Formula & Symmetry & Case & Functional & Remark & E_surf [J m⁻²] & experimental value \\
\hline
C40 NbSi2 & P6222 & (0001) surface, 8.8 Å film & PET-OMAD-S (machine-learned potential) & - & 2.13 & - \\
(001) Pd surface & - & t_film = 15.5 Å & rSCAN & doubtful: it includes the strain energy of another functional's geometry & 1.68 & Pd (fcc, Fm-3m): mean surface energy = 2.1 J/m² \\
(010) orthorhombic VNbP₂ surface & Imm2, No. 44 & t_film = 8.2 Å & PET-MAD-S 1.6 (machine-learned potential) & - & 2.82 & - \\
(001) β-WB surface & Cmcm, No. 63 & t_film = 10.9 Å & WC & doubtful: it includes the strain energy of another functional's geometry & 3.73 & - \\
(110) rock-salt MgS surface & - & t_film = 11.0 Å & PBE+D3(BJ) & doubtful: it includes the strain energy of another functional's geometry & 1.36 & - \\
rock-salt TiN & Fm-3m & (001) surface, 4.2 Å film & GGA-PBEsol & - & 1.58 & - \\
(110) cubic AgBa₂Sb surface & Fm-3m, No. 225 & t_film = 14.8 Å & r²SCAN & doubtful: it includes the strain energy of another functional's geometry & 0.49 & - \\
(11-20) rhombohedral In₂PAs surface & R3m, No. 160 & t_film = 6.3 Å & r²SCAN & doubtful: it includes the strain energy of another functional's geometry & 0.68 & - \\